1. niobium disilicide (NbSi<sub>2</sub>) in #180, vacancy-mediated migration of Sn, Si-site substitutional–vacancy pair, vacancy also on the Si site: RPBE on r2SCAN geometries (remark: the same calculation in r2SCAN missed its lab check) activation energy for diffusion with a frozen-in vacancy concentration 0.54 eV
2. clean AlN(000-1)-2×2 with Al adatoms, reaction AlCl3(g) → AlCl2* + Cl* (dissociative adsorption; AlCl2 goes to the N rest atom and Cl to the Al adatom) at an adatom and the nearest rest atom (bare Al and bare N), 1.00 nm² cell: transition-state theory on rev-vdW-DF2//r2SCAN+rVV10 (remark: r2SCAN+rVV10 missed its lab check on barriers) log10(k/s⁻¹) from the adsorbed state at 1100 °C 11.4, log10(k/s⁻¹) from the adsorbed state at 1350 °C 11.7, log10(k/s⁻¹) from the adsorbed state at 1600 °C 12.0
3. amorphous-phase In<sub>2</sub>O<sub>3</sub>, In atom (bonded to 6 O at 2.10 to 2.49 Å), non-defective cell, melt-quench realization 5: r2SCAN (remark: such values missed their lab check, which had only other elements; a learned potential made the glass) nuclear quadrupole interaction constant C_Q(¹¹⁵In) -181 MHz, quadrupolar asymmetry 0.44
4. indium gallium oxide (amorphous, 1 In per 1 Ga), Ga atom (bonded to 5 O; 2.63 Å from the defect) at an O vacancy holding one H (charge +1; as H on metal; the missing O was bonded to 2 In and 2 Ga; nearest metals Ga at 1.6 Å, In at 2.2 Å, In at 2.3 Å, Ga at 2.6 Å and Ga at 3.6 Å): r2SCAN (remark: not checked against measurements; a learned potential made the glass; without the cell's charged background, about 0.2 eV higher per unit of positive charge; with the core hole its sign may differ) initial-state Ga 1s core-level shift (CLS) from the mean Ga binding energy in the defect-free film 0.49 eV, initial-state contribution to the Ga 1s binding energy shift, referenced to the same atom with no defect present 0.34 eV